PbZrO3 (space group Pbam), Re on Pb's site, on the 4h site with 8 O neighbours at a mean 2.73 Å; r2SCAN; Q_Bader(Re), q = -2: 0.63 e; Q_Bader(Re), q = -3: 0.37 e
zinc blende ZnO with Al on 12.5% of the cation sites and compensating vacancies on 6.25% of the cation sites, stress-free, one quasi-random Zn39Al6O48 cell; r2SCAN (remark: not checked against measurements); energy relative to the wurtzite-type (B4) structure: 23.6 meV per formula unit
dissociation of adsorbed CH3CH2CH2CH2 into adsorbed CH3CH2CH2CH and H on Si/Ti-terminated C54 TiSi2(131) (a < b < c setting); RPBE//rev-vdW-DF2 (remark: not checked against measurements); reaction energy with each species adsorbed separately: 0.12 eV
Sn_Ga defect near the interface between amorphous HfO2 and the amorphous InGaZnO4 beneath it, a-InGaZnO4 side, 6.2 Å from interface 1, site with 4 O nearest neighbors; HSE06 (remark: one site in one model); total spin magnetic moment (q = +1): 0.00 μB; nearest-neighbour distance of the Sn atom (Sn–O), q = +1: 1.934 Å; intrinsic atomic orbital charge, Sn atom, q = +1: 1.75 e
bare Ta(110), C atom (in C14H17Ru; bonded to H and 2 C, and to 3 Ta of the surface) of reacted Ru(EtCp)2 (split into C14H17Ru (on Ta) and H (on Ta)), coverage 0.81 per nm²; r2SCAN on r2SCAN+rVV10 geometries (remark: other products may be lower); ground-state QTAIM charge of C: -0.52 e; Bader charge on C in the core-hole state, including the charge of the hole: -1.26 e; ΔN_Bader of the adsorbate (core-hole state minus ground state, overestimates charge transfer): 0.81
bare Pt(111), C atom (in C5O5W; bonded to O and W, and to Pt of the surface; one of 3 alike) of the adsorbed product of the step W(CO)6 → W(CO)5* + CO*, coverage 0.94 per nm²; r2SCAN ΔSCF on r2SCAN+rVV10 geometries (remark: its lab check passed, but had no case like this; the program warned about the relaxation's electronic state; the product may have lower forms); C 1s core-level binding energy relative to EF (calibrated against one experimental peak): 285.43 eV
reduced-density amorphous InGaZnO4 (ρ = 5.53 g cm⁻³), O atom (neighbours Ga at 1.89 Å (which has 4 O), Zn at 1.93 Å (4 O), Zn at 1.96 Å (4 O); 2.8 Å from the defect) at an O vacancy holding one H (charge -1; as H on metal; the missing O was bonded to 1 Ga and 2 Zn; nearest metals Zn at 1.2 Å, Zn at 1.8 Å, Ga at 1.9 Å, Zn at 3.3 Å and Ga at 3.8 Å); LAK on r2SCAN geometries (remark: such values missed their lab check; a learned potential made the glass; it may ionize in a larger cell; metals trap two of the electrons, and in HSE06 such forms are almost never as stable as charge +1); nuclear quadrupole coupling constant C_Q of ¹⁷O: 3.28 MHz; electric field gradient asymmetry parameter: 0.73
gas-phase ion-pair formation e⁻ + AsCl2(OiPr) → AsCl2⁻ + OiPr⁺ (rearranged) + e⁻; PBE0-D3(BJ)//ωB97X-D3(BJ) (remark: not checked against measurements; a ground state's spin is unsure); thermochemical reaction threshold ΔE(0 K): 7.09 eV
clean InP(110), reaction Zn(CH3)2(g) → ZnCH3* + CH3* (dissociative adsorption; ZnCH3 goes to the P atom and CH3 to the In atom) at two top atoms that face each other across a trough (bare In and bare P), 1.47 nm² cell; transition-state theory on HSE06-D3(BJ)//r2SCAN+rVV10 (remark: r2SCAN+rVV10 missed its lab check on barriers); log10 of the rate constant in s⁻¹ from the adsorbed state at 400 °C: 11.6; log10 of the rate constant in s⁻¹ from the adsorbed state at 550 °C: 11.9; log10 of the rate constant in s⁻¹ from the adsorbed state at 700 °C: 12.1
bare surface of noncrystalline Al2O3, etch step *AlF2 + HF(g) → *AlF2-F + H (on 1 O), where F is shared with Al (HF splitting its H-F bond; once the site has reacted with 2 HF), at a site with one Al that starts bonded to F at 1.67, F at 1.75, O at 1.87, O at 1.89 and O at 1.94 Å, 1.11 nm² cell; r2SCAN+rVV10 (remark: one patch of a glass that a learned potential made; the molecule first splits at other atoms; the saddle covers only a later part of the step); zero-point correction to the activation barrier (from an intermediate): -0.04 eV; ΔZPE (separated reactants → TS): 0.06 eV
aqueous acid attack by H3O⁺ on cluster-modeled SiGe (Ge(SiH3)2(OH)-SiH3) with hydrolytic Ge-Si bond rupture, microsolvated by 3 additional H2O, c(etchant) = 1 mol/L, direct path without an adduct; ωB97M-V/SMD//B3LYP-D4 (remark: this method missed its lab check; probably too high, as the hydronium must stay beside the bond; ωB97M-V's barriers for Ge and SiGe are far above those from measured etch rates); electronic part (gas phase) of the Gibbs activation barrier at 25 °C: 138.7 kJ/mol; contribution of implicit solvation to the free energy of activation at 25 °C: -6.7 kJ/mol; zero-point vibrational energy (ZPVE) contribution to the Gibbs energy of activation at 25 °C: -6.3 kJ/mol; thermal enthalpy term in the activation free energy at 25 °C: -1.7 kJ/mol; entropy term (-TΔS) of the free energy barrier at 25 °C: 57.1 kJ/mol
freestanding ZrO2 membrane with (001) faces and 6 cation layers, derived from the polar oIII polymorph (Pca2_1), c-axis polar slab, 1×2 periodicity, 2 × (OH⁻ on the positive, H⁺ on the negative face), 1 Al_Zr and 1 F_O per 53 Å² cell, dopants in the top cation layer of the P− surface; r2SCAN+rVV10 (remark: not checked against measurements); ΔE_sol per Al dopant, α-Al2O3 + HF → m-ZrO2 + H2O: -1.404 eV per Al
bare TiN(100), adsorbed product of the step InMe3 → InMe2* + Me*, coverage 0.86 per nm²; r2SCAN on r2SCAN+rVV10 geometries (remark: the product may have lower forms); Φ (with adsorbate): 3.57 eV
hydroxylated (-111)-oriented monoclinic HfO2 surface with 2.3 × 10¹⁴ terminal and 2.3 × 10¹⁴ bridging OH per cm², band of the Hf-O stretch of O bonded to Hf and Mo (mixed with the Hf-O stretch of OH bonded to three Hf; the lower in wavenumber of 2 such; one mode per cell) at the reacting site after the step O-H* + O-MoO2Cl* → (O)2MoO2* + HCl (earlier: MoO2Cl2 binds at O-H and loses Cl as HCl), simulation cell of 1.3 nm²; r2SCAN+rVV10 (remark: other bonds also changed, which the equation doesn't show; the product may have lower forms); mean length of the bonds involved in the stretch: 2.113 Å; longitudinal Cartesian force constant between the bonded atoms: 5.3 eV/Å²
TaSi2 (space group P6222), free-standing 0.45 nm diameter [10-10] nanowire, 9 atoms per repeat, as Ta3Si6, 300 K, current along the wire; PBEsol on rescaled r2SCAN geometries (remark: not checked against measurements; partly reconstructed from the ideal cut); ballistic conductance: 2.05 G₀; G_ballistic/A: 1.02 ×10¹⁵ S/m²; bulk-normalized ballistic conductance per area: 2.84; conductivity ratio σ/σ_bulk assuming equal, constant relaxation times: 3.20
perovskite-phase CaTiO3 with 1 indium and 1 tantalum co-substituted for titanium in every 8 formula units, lowest-energy configuration found, zero stress, space group P1; r2SCAN+rVV10 (remark: not checked against measurements); average Ca–ligand bond length: 2.451 Å; minimum bond length around Ca: 2.245 Å; CN_eff(Ca): 7.3; maximum displacement d_max of Ca from its ideal site: 0.35 Å; average Ti–ligand bond length: 1.954 Å; minimum bond length around Ti: 1.859 Å
amorphous In-Ga-O with In:Ga = 3:1, O atom (bonded to 3 In and 1 Ga; 3.40 Å from the defect) at interstitial H (charge -1; as H on metal; nearest metals In at 1.8 Å, In at 1.9 Å, Ga at 2.8 Å, In at 3.1 Å and In at 3.4 Å); HSE06 on r2SCAN geometries (remark: such values missed their lab check; a learned potential made the glass; usually not the lowest form at this charge); nuclear quadrupole coupling constant C_Q of ¹⁷O: -2.49 MHz
monoclinic (P21/c) Hf0.5Zr0.5O2 with N on 3.12% of the anion sites and compensating vacancies on 1.56% of the O sites, clamped to the polar phase's (111) plane at +2% biaxial strain, in its own lowest orientation, one quasi-random Hf16Zr16O61N2 cell; LDA (remark: not checked against measurements); orientationally averaged static dielectric constant, clamped cell: 19.5; static permittivity normal to the film at fixed strain, with its long axis at about 55° to the film's normal, its twofold axis at about 55° to the film's normal and the normal within its obtuse angle: 20.2; direction-averaged optical permittivity: 5.38; smallest principal component of the clamped static dielectric tensor: 16.8; middle eigenvalue of the static dielectric tensor at fixed strain: 20.6; ε_max^S (static, largest principal value): 21.2
NiAl (space group Pm-3m), randomly placed Cl atoms on Ni sites, 6.1 per 100 lattice sites, or 12% of the Ni sites, atoms at rest, averaged over directions; r2SCAN + Kubo-Greenwood on PBEsol geometries (remark: many defects may have changed form on relaxing); residual resistivity ρ0: 101 micro-ohm cm; residual resistivity per unit defect concentration: 16 μΩ cm per % of sites
SiH3N(CH3)2 on Ni/Si-terminated NiSi(111) with 0.6 iPr-dad nm⁻² preadsorbed, 1.54 nm² cell, iPr-dad: 1,4-diisopropyl-1,4-diazabutadiene; rev-vdW-DF2 (remark: an adsorbed state may be short-lived); total net Bader charge summed over the adsorbate atoms: -0.61 e; change in surface work function after adsorption: -0.29 eV; harmonic ν_max of the adsorbate: 3011 cm-1
the third intermediate in the aqueous oxidation of the Ge-Si bond of Ge(OH)3-SiH3 (a cluster model of SiGe) by H2O2 with HF, 3 further explicit waters, etchant at 1 mol/L, its parts already together, multistep oxidation; at this point: with the bond broken and nothing in its place; B3LYP-D4/C-PCM; r(Ge–Si_leaving): 3.970 Å
clean Au(111) single-crystal surface, ordered monolayer of the sulfonic acid C8H18O3S (R-SO3H → RSO3* + ½ H2, R = octyl), coverage 4.58 molecules nm⁻², 1 per surface cell; optB88-vdW on rev-vdW-DF2 geometries (remark: not checked against measurements; without the herringbone reconstruction); reaction energy per molecule relative to the uncoated surface and gas-phase molecules (negative = favorable): -1.12 eV
one Mo atom filling a single Ti vacancy 3.8 Å beneath the Si/Ti-terminated (0001) facet of Ti5Si3; RPBE on rescaled rev-vdW-DF2 geometries (remark: the same calculation in rev-vdW-DF2 missed its lab check on pure metals); Mo_Ti defect formation energy with chemical potentials from solid Mo and solid Ti: 0.17 eV
amorphous SiO2 with 4.1 OH per nm², reaction O-H* + O-Sn(OH)3* → (O)2Sn(OH)2* + H2O (condensation; following O-H* + SnCl4 → O-SnCl3* + HCl and then O-SnCl3* + H2O → O-SnCl2(OH)* + HCl and then O-SnCl2(OH)* + H2O → O-SnCl(OH)2* + HCl and then O-SnCl(OH)2* + H2O → O-Sn(OH)3* + HCl; the grafted Sn is bonded to one O and one OH of the surface), 1.45 nm² cell; RPBE//r2SCAN+rVV10 (remark: not checked against measurements; one patch of a glass that a learned potential made); reaction energy to the separated products: 0.01 eV; reaction energy to the adsorbed products, before desorption: -0.43 eV; ΔE_des (gaseous product): 0.44 eV